Computed values

monoclinic Ni₄Pt₂Fe [C2/m] | PBEsol | density of states within about 0.2 eV of the Fermi level 1.245 states/eV per atom | spin polarisation near the Fermi level -64.55 % | largest spin moment on one atom 2.903 μB
1T-HfTe2 [P-3m1] | r2SCAN+D3(BJ) | density of states within about 0.2 eV of the Fermi level 0.161 states/eV per atom | mean Fermi velocity 3.653 10⁵ m/s
monoclinic AuV [P2₁/m] | r2SCAN (remark: doubtful) | density of states within about 0.2 eV of the Fermi level 0.770 states/eV per atom | mean Fermi velocity 3.257 10⁵ m/s
cubic Mg₂Pd₆B [Fm3̄m] | LDA | density of states within about 0.2 eV of the Fermi level 0.322 states/eV per atom
L12 InAg₃ | WC | density of states within about 0.2 eV of the Fermi level 0.307 states/eV per atom | mean Fermi velocity 11.99 10⁵ m/s
tetragonal Pt₆ZrY [P4/mmm] | r2SCAN | density of states within about 0.2 eV of the Fermi level 0.433 states/eV per atom
orthorhombic Pd₅Co₃Ti [Imm2] | PBEsol | density of states within about 0.2 eV of the Fermi level 1.032 states/eV per atom | spin polarisation near the Fermi level -62.52 % | largest spin moment on one atom 1.750 μB
GeSn6C [R3m], at 4 GPa | PBEsol | density of states within about 0.2 eV of the Fermi level 0.337 states/eV per atom
rhombohedral SnSi₈C [R3m] | optB86b-vdW | density of states within about 0.2 eV of the Fermi level 0.112 states/eV per atom
monoclinic HgPbSeTe [P2/m] | LAK | density of states within about 0.2 eV of the Fermi level 0.203 states/eV per atom
orthorhombic CrB [Cmcm] | LDA | density of states within about 0.2 eV of the Fermi level 0.645 states/eV per atom | mean Fermi velocity 3.508 10⁵ m/s
tetragonal As₂S₂Te [I4/mmm] | PBEsol | density of states within about 0.2 eV of the Fermi level 0.210 states/eV per atom
cubic Pt [Fm3̄m] | r2SCAN | density of states within about 0.2 eV of the Fermi level 1.771 states/eV per atom | mean Fermi velocity 4.286 10⁵ m/s | shear modulus (Hill average) 52.61 GPa | Young's modulus (Hill average) 148.3 GPa | elastic constant C11 333.1 GPa | elastic constant C12 244.3 GPa [expt.: shear modulus 63 GPa, Young's modulus 172 GPa (in tension), C11 347 GPa (cubic, single crystal, 298 K), C12 250.7 GPa (fcc, 298 K)]
rhombohedral CuAuO₂ [R3̄m], at the lattice parameters of YCuO₂ | HSE06 | density of states within about 0.2 eV of the Fermi level 0.352 states/eV per atom | mean Fermi velocity 4.214 10⁵ m/s
orthorhombic IrRu₃W₄ [Fmm2] | SCAN | density of states within about 0.2 eV of the Fermi level 0.934 states/eV per atom
KHgBr3 [Pm-3m] | optB88-vdW | density of states within about 0.2 eV of the Fermi level 0.160 states/eV per atom
Cu3Au-type Mn₃Ge | r2SCAN | density of states within about 0.2 eV of the Fermi level 0.616 states/eV per atom | mean Fermi velocity 2.924 10⁵ m/s | spin polarisation near the Fermi level -42.13 % | shear modulus (Hill average) 79.24 GPa | Young's modulus (Hill average) 194.2 GPa | elastic constant C11 188.3 GPa
monoclinic Al₅Cu₂Co₂Rh [C2/m] | LDA | density of states within about 0.2 eV of the Fermi level 0.472 states/eV per atom
tetragonal NiCoLuAs₂ [P4/nmm], at the lattice parameters of LaCoNiAs₂ | SOGGA | density of states within about 0.2 eV of the Fermi level 0.587 states/eV per atom
cubic Ga₃Y [Pm3̄m], ε_biax = -1% in the (001) plane | r2SCAN | density of states within about 0.2 eV of the Fermi level 0.384 states/eV per atom | mean Fermi velocity 7.932 10⁵ m/s | energy relative to the unstrained cell 2.440 meV/atom | mean in-plane stress, positive in tension -1.879 GPa
YCo2P2 [I4/mmm] | HSE06 | density of states within about 0.2 eV of the Fermi level 0.218 states/eV per atom | spin polarisation near the Fermi level 11.18 % | largest spin moment on one atom 1.008 μB
MoPt3 [P63/mmc] | r2SCAN | density of states within about 0.2 eV of the Fermi level 0.676 states/eV per atom | shear modulus (Hill average) 106.0 GPa | Young's modulus (Hill average) 283.0 GPa | energy relative to the Pmmn structure 52.36 meV/atom | Poisson's ratio (Hill average) 0.335 | longitudinal speed of sound in a polycrystal 4.796 km/s
orthorhombic Rh₂Ir₃Cr [Amm2] | r2SCAN | density of states within about 0.2 eV of the Fermi level 0.993 states/eV per atom
Ti5Mo4Al [P4/mmm] | LDA | density of states within about 0.2 eV of the Fermi level 1.361 states/eV per atom
orthorhombic BiAg₆Au₂ [Immm] | LDA (remark: doubtful) | density of states within about 0.2 eV of the Fermi level 0.266 states/eV per atom
cubic Y₃SiN [Pm3̄m] | PBEsol (remark: doubtful: two programs disagree under PBEsol) | density of states within about 0.2 eV of the Fermi level 0.545 states/eV per atom
NiAs-type NbS | LDA | density of states within about 0.2 eV of the Fermi level 0.640 states/eV per atom | mean Fermi velocity 5.287 10⁵ m/s
trigonal Co₂ZrSb₂ [P3̄m1] | revTPSS | density of states within about 0.2 eV of the Fermi level 0.760 states/eV per atom
rhombohedral Pt₄Mo [R3̄m] | PBEsol | density of states within about 0.2 eV of the Fermi level 1.011 states/eV per atom | shear modulus (Hill average) 83.75 GPa | Young's modulus (Hill average) 228.9 GPa | elastic constant C11 421.2 GPa | elastic constant C12 260.1 GPa | elastic constant C13 185.2 GPa
rhombohedral Sn₂NaAs₂ [R3̄m] | r2SCAN | density of states within about 0.2 eV of the Fermi level 0.298 states/eV per atom
tetragonal Zn₂NiMn [I4/mmm], at p = 3 GPa | HISS (remark: doubtful: it relaxed to a cell whose proportions differ from the given one's by over 8%) | density of states within about 0.2 eV of the Fermi level 0.209 states/eV per atom | spin polarisation near the Fermi level 8.28 % | largest spin moment on one atom 4.372 μB
AlB3N3Sb [P-6m2], on the lattice of AlB3N3As | LDA | density of states within about 0.2 eV of the Fermi level 0.107 states/eV per atom